Calculated properties

LAK on r2SCAN geometries predicts that an O vacancy (charge +1; the missing O was bonded to 1 In, 1 Ga and 1 Zn; nearest metals Ga at 1.7 Å, Zn at 1.9 Å, In at 2.1 Å, Zn at 3.3 Å and In at 3.4 Å) in a-InGaZnO (In:Ga:Zn = 2:1:2) (remark: not checked against measurements; a learned potential made the glass; this form is never the stable one in HSE06) has a standard deviation of the complete electron paramagnetic resonance line shape from hyperfine coupling to indium, gallium and hydrogen nuclei of 55.8 mT, an rms width of the whole ESR spectrum from In, Ga and H hyperfine coupling with the dominant nucleus omitted of 27.4 mT and an effective fraction of the ~160-atom cell over which the spin is delocalised (participation ratio) of 0.079.

HSE06 ΔSCF on r2SCAN geometries gives a Zn atom (neighbours O at 1.90, 1.96 and 1.99 Å; H at 1.63 Å; nearest metal Ga at 2.95 Å; 1.63 Å from the defect) at an O vacancy holding one H (charge +1; as H on metal; the missing O was bonded to 3 In and 1 Zn; nearest metals Zn at 1.8 Å, In at 2.2 Å, In at 2.3 Å, In at 2.5 Å and Zn at 3.0 Å) in a-InGaZnO4 (remark: not checked against measurements; a learned potential made the glass; without the cell's charged background, about 0.2 eV higher per unit of positive charge) a Zn 2p binding energy relative to the average for zinc in the defect-free film of 0.62 eV.

r2SCAN+rVV10 gives Au_4 on single-layer WSe2 (most stable of the structures adsorbed flat) a minimum Au–Au distance within the cluster of 2.66 Å, a minimum distance to surface Se atoms of 2.55 Å, a Q_Bader of the cluster of -0.16 e, a sum of the Hirshfeld spin moments of the cluster atoms of 0.0 Bohr magnetons and a metal–support adhesion energy of the whole cluster, with the free cluster held in its adsorbed shape (positive if bound) of 1.58 eV.

transition-state theory on HSE06-D3(BJ)//r2SCAN+rVV10 gives the reaction AsH3 → AsH2* + H* on amorphous Al2O3 with 7.2 OH per nm² (1.11 nm² cell, gas at 10 Pa) (remark: r2SCAN+rVV10 missed its lab check on sticking probabilities; one patch of a glass that a learned potential made; the slab has a lower form; with estimated vibrations) a base-10 logarithm of the unimolecular rate constant from the adsorbed state in s⁻¹ at 250 °C of -6.7.